Relaxed structures from a DFT study of a free-standing (110) film of 6 cation layers cut from rutile (P42/mnm) TiO2; 2×1 cell, bare, doped with 2 N for O and 1 O vacancy per 38 Å² cell

They can include metastable forms, forms that only their symmetry keeps from distorting, and reference structures, such as a clean host or a free molecule. Many lattices were held, and may come from another functional. Learned potentials proposed many of the starting structures, and made any amorphous part.

A film (2 N, 45 O and 24 Ti atoms), relaxed in r2SCAN+rVV10:
71
Lattice="5.9013 0 0 0 6.4826 0 0 0 32.8" pbc="T T F"
O 0.004 3.256 6.98
O 2.954 3.256 6.981
Ti 1.478 3.259 8.04
Ti 4.431 3.259 8.04
O 1.479 1.237 8.144
O 4.43 1.237 8.145
O 1.479 5.279 8.137
O 4.43 5.279 8.137
Ti 0.004 0.016 8.478
Ti 2.954 0.016 8.479
O 0.004 3.257 9.531
O 2.955 3.257 9.526
O 0.004 0.006 10.27
O 2.955 0.007 10.27
Ti 2.956 3.244 11.347
Ti 0.005 3.244 11.357
O 1.481 1.962 11.519
O 4.43 1.962 11.519
O 1.48 4.534 11.526
O 4.429 4.534 11.526
Ti 1.477 0.001 11.671
Ti 4.433 0.001 11.67
O 0.004 0.007 12.821
O 2.955 0.007 12.825
O 0.004 3.242 13.527
O 2.955 3.242 13.52
Ti 1.494 3.243 14.716
Ti 4.424 3.243 14.71
O 1.481 1.26 14.807
O 4.428 1.261 14.807
O 1.481 5.225 14.803
O 4.429 5.225 14.804
Ti 2.955 0.004 14.912
Ti 0.004 6.481 14.946
O 0.004 3.243 16.068
O 2.954 3.243 16.076
O 0.006 6.48 16.806
O 2.955 6.48 16.809
Ti 0.006 3.238 17.929
Ti 2.957 3.239 18.016
O 1.476 1.965 18.059
O 4.437 1.965 18.059
O 1.475 4.512 18.062
O 4.436 4.512 18.062
Ti 1.501 6.479 18.133
Ti 4.409 6.479 18.138
O 0.005 6.481 19.342
O 2.956 6.48 19.347
O 0.006 3.236 20.04
O 2.956 3.236 20.036
O 1.495 1.255 21.328
O 4.417 1.256 21.328
Ti 1.45 3.235 21.25
Ti 4.479 3.235 21.267
O 1.496 5.216 21.326
O 4.417 5.217 21.326
Ti 0.013 6.475 21.304
Ti 2.963 6.478 21.498
N 0.007 3.236 22.641
O 2.956 3.236 22.623
N 0.005 6.476 23.326
O 2.957 6.476 23.422
Ti 0.006 3.235 24.43
Ti 2.956 3.235 24.415
Ti 1.329 6.476 24.569
Ti 4.584 6.476 24.571
O 1.534 1.982 24.819
O 4.379 1.983 24.82
O 1.534 4.487 24.821
O 4.379 4.488 24.821
O 0.006 6.477 25.82

A film (2 N, 45 O and 24 Ti atoms), relaxed in r2SCAN+rVV10:
71
Lattice="5.9013 0 0 0 6.4826 0 0 0 32.8" pbc="T T F"
O 2.933 3.221 6.978
O 5.883 3.221 6.98
Ti 1.458 3.217 8.038
Ti 4.407 3.217 8.038
O 1.457 1.197 8.135
O 4.408 1.197 8.135
O 1.457 5.239 8.144
O 4.409 5.239 8.144
Ti 2.933 6.46 8.479
Ti 5.884 6.46 8.477
O 2.932 3.22 9.529
O 5.883 3.219 9.525
O 2.933 6.472 10.27
O 5.884 6.472 10.269
Ti 5.882 3.235 11.345
Ti 2.932 3.235 11.356
O 1.456 1.944 11.525
O 4.408 1.944 11.525
O 1.456 4.517 11.516
O 4.408 4.517 11.516
Ti 1.455 6.479 11.669
Ti 4.412 6.479 11.669
O 2.933 6.471 12.824
O 5.883 6.471 12.822
O 2.93 3.237 13.525
O 5.88 3.237 13.519
Ti 1.443 3.237 14.712
Ti 4.415 3.237 14.712
O 1.457 1.254 14.802
O 4.403 1.254 14.801
O 1.457 5.218 14.806
O 4.403 5.218 14.806
Ti 2.931 6.477 14.909
Ti 5.882 6.478 14.946
O 2.929 3.235 16.068
O 5.879 3.236 16.074
O 2.929 6.481 16.808
O 5.879 6.481 16.806
Ti 2.928 3.24 17.928
Ti 5.878 3.241 18.016
Ti 1.473 0 18.133
Ti 4.381 0 18.135
O 1.456 1.966 18.06
O 4.401 1.966 18.06
O 1.456 4.513 18.057
O 4.4 4.514 18.057
O 5.88 6.48 19.335
O 2.928 6.481 19.353
O 2.93 3.241 20.029
O 5.88 3.241 20.041
O 1.46 1.258 21.324
O 4.4 1.258 21.323
Ti 1.503 3.24 21.255
Ti 4.358 3.241 21.255
O 1.46 5.223 21.324
O 4.4 5.223 21.325
Ti 5.883 6.481 21.298
Ti 2.932 0 21.497
N 2.931 3.24 22.603
O 5.881 3.24 22.662
N 5.883 0 23.325
O 2.932 0 23.428
Ti 2.932 3.241 24.399
Ti 5.883 3.241 24.445
Ti 1.301 0 24.567
Ti 4.565 0 24.569
O 1.465 1.994 24.818
O 4.399 1.994 24.82
O 1.465 4.488 24.819
O 4.399 4.489 24.818
O 5.884 0 25.822

A film (2 N, 45 O and 24 Ti atoms), relaxed in r2SCAN+rVV10:
71
Lattice="5.9013 0 0 0 6.4826 0 0 0 32.9" pbc="T T F"
O 0.009 3.258 7.024
O 2.959 3.258 7.024
Ti 1.483 3.261 8.083
Ti 4.434 3.261 8.083
O 1.484 1.239 8.194
O 4.435 1.239 8.194
O 1.484 5.28 8.19
O 4.435 5.28 8.19
Ti 0.009 0.018 8.531
Ti 2.96 0.018 8.532
O 0.011 3.258 9.572
O 2.961 3.258 9.572
O 0.011 0.01 10.321
O 2.962 0.01 10.321
Ti 0.012 3.252 11.392
Ti 2.962 3.252 11.392
O 1.488 1.966 11.567
O 4.438 1.966 11.567
O 1.488 4.536 11.572
O 4.438 4.536 11.572
Ti 1.487 0.01 11.725
Ti 4.441 0.01 11.725
O 0.013 0.01 12.873
O 2.963 0.01 12.875
O 0.014 3.245 13.567
O 2.964 3.245 13.567
Ti 1.487 3.243 14.746
Ti 4.437 3.243 14.745
O 1.491 1.266 14.855
O 4.438 1.266 14.855
O 1.491 5.224 14.853
O 4.439 5.224 14.852
Ti 0.011 0.002 15.004
Ti 2.962 0.002 14.982
O 0.015 3.245 16.114
O 2.967 3.245 16.115
O 0.015 0.001 16.856
O 2.968 0.002 16.858
Ti 0.018 3.244 17.987
Ti 2.969 3.244 17.992
O 1.491 1.974 18.108
O 4.444 1.974 18.109
O 1.491 4.513 18.108
O 4.443 4.513 18.11
Ti 1.508 0.002 18.206
Ti 4.429 0.003 18.207
O 0.018 0.001 19.389
O 2.966 0.001 19.396
O 0.023 3.244 20.099
O 2.969 3.243 20.093
Ti 1.496 3.237 21.282
Ti 4.446 3.235 21.288
O 1.503 1.271 21.376
O 4.431 1.273 21.363
O 1.505 5.211 21.381
O 4.433 5.212 21.37
Ti 0.02 6.476 21.416
Ti 2.973 0 21.577
O 2.98 3.239 22.635
O 0.019 3.239 22.661
O 2.972 0.01 23.444
N 5.889 0.01 23.367
Ti 0.085 3.199 24.519
Ti 2.96 3.228 24.484
Ti 1.33 0.059 24.62
Ti 4.586 6.45 24.653
O 1.534 4.53 24.807
N 1.518 2.025 24.88
O 4.43 2.012 24.856
O 4.389 4.525 24.896
O 0.013 6.477 25.876

A film (2 N, 45 O and 24 Ti atoms), relaxed in r2SCAN+rVV10:
71
Lattice="5.9013 0 0 0 6.4826 0 0 0 32.9" pbc="T T F"
O 2.947 3.189 6.995
O 5.898 3.189 6.995
Ti 1.472 3.19 8.053
Ti 4.423 3.19 8.054
O 1.471 1.168 8.174
O 4.422 1.168 8.175
O 1.471 5.208 8.177
O 4.422 5.208 8.178
Ti 2.946 6.431 8.52
Ti 5.897 6.431 8.52
O 2.946 3.184 9.543
O 5.898 3.184 9.543
O 2.945 6.43 10.309
O 5.897 6.43 10.309
Ti 2.947 3.182 11.359
Ti 5.897 3.182 11.359
O 1.471 4.47 11.542
O 4.421 4.47 11.54
O 1.471 1.902 11.553
O 4.422 1.902 11.551
Ti 1.47 6.421 11.718
Ti 4.421 6.421 11.716
O 2.947 6.419 12.866
O 5.895 6.419 12.866
O 2.948 3.206 13.543
O 5.894 3.206 13.543
Ti 1.47 3.196 14.714
Ti 4.42 3.197 14.716
O 1.47 1.218 14.822
O 4.42 1.218 14.831
O 1.47 5.176 14.868
O 4.421 5.176 14.875
Ti 2.944 6.443 15.006
Ti 5.896 6.444 15.006
O 0 3.175 16.087
O 2.941 3.175 16.087
O 0.005 0.016 16.866
O 2.934 0.015 16.867
Ti 2.948 3.237 17.948
Ti 5.893 3.238 17.949
O 1.47 4.501 18.042
O 4.42 4.502 18.009
O 4.421 1.965 18.147
O 1.47 1.962 18.171
Ti 1.469 6.473 18.241
Ti 4.42 6.468 18.225
O 2.963 6.404 19.42
O 5.878 6.402 19.42
O 2.976 3.417 20.041
O 5.866 3.418 20.041
Ti 1.47 3.454 21.138
Ti 4.421 2.989 21.222
N 4.422 1.224 21.286
O 1.472 5.337 21.361
N 1.469 1.471 21.485
Ti 0.124 0.227 21.563
Ti 2.816 0.23 21.562
O 3.032 3.503 22.561
O 5.811 3.505 22.561
O 2.994 6.457 23.37
O 5.849 6.455 23.37
Ti 2.954 3.35 24.356
Ti 5.89 3.351 24.356
O 1.471 2.096 24.58
O 4.422 2.095 24.636
Ti 1.472 0.082 24.842
Ti 4.422 0.076 24.847
O 1.471 4.531 24.766
O 4.422 4.522 24.834
O 0.009 0.132 25.905
O 2.934 0.132 25.905

A film (2 N, 45 O and 24 Ti atoms), relaxed in r2SCAN+rVV10:
71
Lattice="5.9013 0 0 0 6.4826 0 0 0 33.2" pbc="T T F"
O 0.006 3.239 6.981
O 2.957 3.239 6.982
Ti 1.482 3.239 8.04
Ti 4.433 3.239 8.04
O 1.48 1.219 8.148
O 4.431 1.219 8.148
O 1.48 5.26 8.149
O 4.431 5.26 8.149
Ti 0.005 6.481 8.487
Ti 2.955 6.481 8.487
O 0.005 3.24 9.531
O 2.955 3.24 9.528
O 0.004 6.482 10.278
O 2.955 6.482 10.277
Ti 2.955 3.246 11.347
Ti 0.004 3.246 11.354
O 1.48 1.955 11.525
O 4.43 1.955 11.525
O 1.48 4.526 11.525
O 4.429 4.526 11.525
Ti 1.479 0.007 11.679
Ti 4.43 0.007 11.679
O 0.004 6.481 12.83
O 2.955 6.482 12.831
O 0.004 3.237 13.523
O 2.954 3.237 13.516
Ti 1.492 3.235 14.705
Ti 4.428 3.236 14.699
O 1.478 1.256 14.809
O 4.428 1.256 14.81
O 1.479 5.217 14.808
O 4.428 5.217 14.808
Ti 0.007 6.475 14.945
Ti 2.957 6.479 14.943
O 0.002 3.236 16.065
O 2.952 3.236 16.062
O 0.003 6.476 16.816
O 2.953 6.477 16.82
Ti 0.005 3.235 17.921
Ti 2.956 3.243 17.976
O 1.467 1.965 18.059
O 4.44 1.965 18.058
O 1.466 4.506 18.058
O 4.44 4.506 18.058
Ti 1.48 6.482 18.148
Ti 4.438 0 18.156
N 2.954 6.473 19.375
O 0.003 6.477 19.459
O 0.004 3.233 20.097
N 2.954 3.234 20.082
Ti 2.955 6.473 21.147
Ti 1.515 3.232 21.213
Ti 4.394 3.233 21.213
O 1.485 1.245 21.545
O 4.424 1.245 21.544
O 1.484 5.22 21.544
O 4.425 5.22 21.545
Ti 0.004 6.475 21.505
O 0.004 3.232 22.726
O 2.955 3.233 22.703
O 0.005 6.476 23.617
Ti 0.005 3.234 24.436
Ti 2.955 3.234 24.456
O 1.495 1.981 24.807
O 4.416 1.981 24.808
O 1.495 4.488 24.805
O 4.416 4.488 24.804
Ti 1.337 6.476 25.022
Ti 4.575 6.476 25.022
O 2.956 6.475 25.799
O 0.005 6.475 26.219

A film (2 N, 45 O and 24 Ti atoms), relaxed in r2SCAN+rVV10:
71
Lattice="5.9013 0 0 0 6.4826 0 0 0 33.4" pbc="T T F"
O 0.004 3.246 7.021
O 2.955 3.246 7.021
Ti 1.479 3.247 8.078
Ti 4.43 3.247 8.078
O 1.48 1.227 8.204
O 4.431 1.227 8.204
O 1.48 5.266 8.202
O 4.431 5.266 8.202
Ti 0.005 0.005 8.546
Ti 2.956 0.005 8.547
O 0.005 3.246 9.57
O 2.956 3.246 9.569
O 0.006 0.003 10.333
O 2.957 0.003 10.334
Ti 0.007 3.244 11.384
Ti 2.957 3.244 11.383
O 1.482 1.962 11.575
O 4.433 1.962 11.575
O 1.482 4.527 11.577
O 4.432 4.527 11.577
Ti 1.481 0.002 11.745
Ti 4.435 0.002 11.745
O 0.007 0.003 12.886
O 2.957 0.003 12.89
O 0.007 3.243 13.582
O 2.958 3.243 13.581
Ti 1.482 3.243 14.744
Ti 4.432 3.243 14.744
O 1.486 1.27 14.874
O 4.43 1.27 14.874
O 1.487 5.217 14.874
O 4.431 5.217 14.874
Ti 2.957 0.002 15.027
Ti 0.007 0.002 15.052
O 0.008 3.243 16.136
O 2.959 3.243 16.136
O 0.008 0.001 16.876
O 2.959 0.002 16.887
Ti 0.009 3.244 17.976
Ti 2.959 3.242 17.976
O 1.485 1.991 18.166
O 4.435 1.991 18.167
O 1.485 4.495 18.166
O 4.433 4.495 18.166
Ti 1.509 0.002 18.268
Ti 4.41 0.002 18.269
N 0.009 0.001 19.48
N 2.96 0.002 19.562
O 0.011 3.243 20.245
O 2.962 3.243 20.255
Ti 0.011 0.001 21.248
Ti 2.961 0.001 21.416
Ti 1.482 3.242 21.381
Ti 4.443 3.243 21.381
O 1.46 1.285 21.647
O 4.464 1.285 21.647
O 1.46 5.201 21.647
O 4.464 5.201 21.646
O 0.012 3.243 22.838
O 2.963 3.243 22.823
O 2.963 0.002 23.804
Ti 0.012 3.243 24.602
Ti 2.963 3.243 24.573
O 1.482 2.004 24.947
O 4.444 2.004 24.947
O 1.482 4.481 24.947
O 4.444 4.481 24.947
Ti 1.645 0.002 25.165
Ti 4.282 0.002 25.165
O 0.013 0.002 25.92
O 2.964 0.002 26.379

A film (2 N, 45 O and 24 Ti atoms), relaxed in r2SCAN+rVV10:
71
Lattice="5.9013 0 0 0 6.4826 0 0 0 32.9" pbc="T T F"
O 0 3.151 6.996
O 2.948 3.151 6.996
O 1.474 1.107 8.146
O 4.425 1.106 8.137
Ti 1.474 3.13 8.056
Ti 4.425 3.13 8.055
O 1.474 5.15 8.218
O 4.425 5.15 8.212
Ti 2.951 6.382 8.523
Ti 5.899 6.382 8.523
O 2.955 3.097 9.541
O 5.895 3.097 9.541
O 2.96 6.445 10.314
O 5.89 6.445 10.314
Ti 0.001 3.177 11.359
Ti 2.946 3.177 11.359
O 1.474 4.457 11.449
O 4.425 4.456 11.48
O 1.474 1.884 11.598
O 4.425 1.881 11.625
Ti 1.474 6.41 11.705
Ti 4.425 6.413 11.726
O 0.015 6.328 12.873
O 2.933 6.327 12.873
O 0.028 3.369 13.502
O 2.919 3.37 13.501
Ti 4.424 3.408 14.61
N 1.474 1.151 14.724
Ti 1.474 2.944 14.711
O 4.426 5.293 14.828
N 4.422 1.394 14.892
Ti 3.078 0.176 14.977
Ti 5.77 0.179 14.977
O 0.075 3.406 16.021
O 2.871 3.408 16.021
O 0.037 6.431 16.826
O 2.909 6.429 16.826
Ti 0.002 3.284 17.887
Ti 2.944 3.284 17.886
O 1.473 1.996 18.01
O 4.424 1.997 17.96
O 1.472 4.516 18.137
O 4.424 4.518 18.072
Ti 1.471 0.026 18.185
Ti 4.422 0.029 18.192
O 2.964 0.042 19.363
O 5.882 0.042 19.363
O 2.955 3.21 20.027
O 5.891 3.209 20.028
Ti 1.472 3.24 21.17
Ti 4.423 3.239 21.186
O 1.473 5.189 21.327
O 4.423 5.189 21.339
O 1.472 1.275 21.364
O 4.423 1.276 21.379
Ti 2.948 6.48 21.54
Ti 5.898 6.48 21.54
O 0.003 3.241 22.586
O 2.943 3.241 22.586
O 0 6.454 23.357
O 2.946 6.454 23.357
Ti 2.948 3.222 24.375
Ti 5.9 3.222 24.375
O 1.474 1.998 24.712
O 4.424 1.998 24.708
O 1.474 4.44 24.732
O 4.424 4.44 24.728
Ti 1.475 6.46 24.846
Ti 4.425 6.46 24.845
O 2.95 6.467 25.904
O 5.899 6.467 25.904
